Calculated properties

We ran r²SCAN on the P42/mnm phase of SnO2 in which bromine substitutes for 1.04% of the oxygen atoms (5.7×10²⁰ dopants per cm³) (periodic impurities in the neutral charge state, lattice vectors from r2SCAN before doping, defect point group C2v, SOC off) (remark: the same calculation in HSE06 missed its lab check; another form is close in energy, and other methods may prefer it) and found that its calculated band-gap change ΔEg for jellium electron doping of the pure host to the same carrier concentration is -0.003 eV, its blue shift of the absorption edge of the undoped host at the same electron concentration in jellium is 1.026 eV, its electron optical mass in the jellium-doped pure host at equal carrier density is 0.344 m₀ and its bare free-carrier plasmon energy of the impurity-free host with the same number of added electrons in jellium is 1.52 eV.

We ran RPBE//rev-vdW-DF2 on the Hf(NH2)Cl2*-to-Hf(HCl)(NH)Cl* step over the Hf/N-terminated HfN(100) facet (remark: this method puts whole depositions too far uphill) and found that its reaction energy for separately adsorbed reactants and products is 1.90 eV.

We ran r2SCAN+rVV10 on GaMe3 adsorbed on AlN(10-10), with one NH2 on each top Al and one H on each top N (adsorbed without dissociation, 1.08/nm²) (remark: not checked against measurements) and found that its adsorption energy E_ads (negative = exothermic) is -1.08 eV.

We ran rev-vdW-DF2 on the reaction CHCCHCH(O)CC* → CHCCHCHO* + C2* on Rh(100) (remark: this method missed its lab check; the saddle has no imaginary mode on a rigid slab) and found that its reaction barrier measured from the adsorbed reactant is 0.97 eV.

When an O atom (bonded to 3 Ga at 1.85 to 1.91 Å) (the higher in coupling of 2 such) in amorphous Ga2O3 (defect-free, quenched sample 6) is calculated with HSE06 on r2SCAN geometries (remark: such values missed their lab check; a learned potential made the glass), the ¹⁷O C_Q is 6.80 MHz.

We ran optB88-vdW//rev-vdW-DF2 on the loss of one Cl atom from adsorbed MoOCl3 to the Mo(110) surface, leaving MoOCl2* and Cl*, at a boron precoverage of 23.2 atoms per nm² (lateral cell area: 1.12 nm²) (remark: the same calculation in rev-vdW-DF2 missed its lab check on clean surfaces' barriers) and found that its reaction barrier measured from the adsorbed reactant is 0.24 eV, its transition-state energy relative to the gas-phase reactant is -2.95 eV and its transition-state energy relative to that on the clean surface, both referenced to the gas phase is 2.15 eV.

We ran HSE06 on the lanthanum-lanthanum pair (La(Hf)–La(Hf)) in ferroelectric orthorhombic HfO2 (charge -1, spin 1/2, about C1 symmetry, nucleus: O with 3 Hf at 2.13 to 2.23 Å and 1 O at 2.25 Å, with the most spin) (remark: this charge is never the stable one; the defect's images may have set the spin's place; the electron may be partly the host's own) and found that its principal component of A(¹⁷O) with the smallest absolute value is 24.3 MHz, its ¹⁷O A-tensor eigenvalue of intermediate magnitude is 25.6 MHz, its largest-magnitude principal value of the ¹⁷O hyperfine tensor is -231 MHz and its core spin-polarisation contribution to A_iso(¹⁷O) is 73.5 MHz.

When an O atom (bonded to 2 In and 1 Ga; 2.76 Å from the defect) at interstitial H (charge -1; as a hydroxyl; nearest metals In at 2.5 Å, Ga at 2.7 Å, In at 2.8 Å, In at 2.8 Å and Ga at 2.9 Å) in amorphous ternary oxide containing indium and gallium in a mole ratio of 2 to 1 is calculated with r²SCAN (remark: not checked against measurements; a learned potential made the glass; it may ionize in a larger cell; metals trap two of the electrons, and in HSE06 such forms are almost never as stable as charge +1; includes a lasting rearrangement of the glass; without the cell's charged background, about 0.2 eV higher per unit of positive charge; with the core hole its sign may differ), the ΔEB(O 1s, initial state) with respect to the pristine-film O average is -0.85 eV and the defect-induced initial-state shift in the O 1s binding energy of the same atom is -0.17 eV.

When the band of the torsion of OH bonded to Si (mixed with the Si-O stretch of OH bonded to Hf and Si; one mode per cell) at the reacting site after the step O-Hf(OMe)3* → O-HfH(OMe)2* + H2C=O (earlier: Hf(OMe)4 monomer binds at O-H and loses OMe as MeOH) on Q³ α-cristobalite SiO2(101) surface (4.9 SiOH nm⁻²) (A_cell = 1.6 nm²) is calculated with r2SCAN+rVV10 (remark: the product may have lower forms), the band composition (share of the assigned motion) is 65 %.

We ran HSE06 on r2SCAN geometries on an O atom (bonded to 2 In and 1 Ga; 3.47 Å from the defect) at an O vacancy holding one H (charge -1; as H on metal; the missing O was bonded to 3 In and 1 Ga; nearest metals In at 1.8 Å, Ga at 1.9 Å, In at 2.4 Å, In at 2.8 Å and In at 3.4 Å) in amorphous multicomponent oxide with In, Ga and Zn cations in a mole ratio of 10:1:1 (remark: such values missed their lab check; a learned potential made the glass; it may ionize in a larger cell; metals trap two of the electrons, and in HSE06 such forms are almost never as stable as charge +1) and found that its ¹⁷O C_Q is 4.17 MHz.

When gaseous SbH3 (name: antimony trihydride) is calculated with G0W0@ωB97X-D3(BJ)//ωB97X-D3(BJ) (remark: not checked against measurements), the BE of occupied level 2 (levels counted from the highest, degeneracies grouped) is 12.4 eV and the BE of occupied level 3 (levels counted from the highest, degeneracies grouped) is 18.7 eV.

When an ordered alloy with Zn substituting for 1 of 16 Ru atoms in Ru [No. 194] (modeled as electrically neutral Ru15Zn in a P-6m2 cell) is calculated with GGA-PBEsol, the average lattice constant a (per host unit cell) is 2.692 Å and the c_avg (host-cell basis) is 4.254 Å.

When CHC* dissociation into CH* and C* on Ir(100) is calculated with r2SCAN+rVV10//rev-vdW-DF2 (remark: not checked against measurements), the reaction energy for separately adsorbed reactants and products is -0.71 eV.

When interstitial hydrogen (H(i)) in cubic Y2O3 (spin magnetic moments of 1 and 0 μB in charge states 0 and -1, respectively, metastable in charge state 0) is calculated with r²SCAN (remark: one charge is never the lowest (negative U); this method missed its lab check), the acceptor level (0/-) above Ev is 1.19 eV and the acceptor level (0/-) below Ec is 3.49 eV.

When an O atom (bonded to 1 In and 2 Ga; 2.43 Å from the defect) at an O vacancy holding two H (charge +2; as one H on metal and a hydroxyl; the missing O was bonded to 2 Ga and 1 Zn; nearest metals Ga at 1.9 Å, Ga at 2.2 Å, Zn at 2.6 Å, Ga at 3.0 Å and Ga at 3.6 Å) in amorphous multicomponent oxide with In, Ga and Zn cations in a mole ratio of 1:4:1 is calculated with r²SCAN (remark: such values missed their lab check; a learned potential made the glass), the ¹⁷O C_Q is 4.90 MHz and the quadrupolar asymmetry parameter ηQ is 0.73.

We ran r2SCAN+rVV10//rev-vdW-DF2 on the reaction SiI2OH* → SiIOH* + I* on Si-terminated hexagonal MoSi2(10-11) (remark: the same calculation in rev-vdW-DF2 missed its lab check; the barrier may be too low, as DFT didn't follow the whole path) and found that its reaction barrier measured from the adsorbed reactant is 0.15 eV.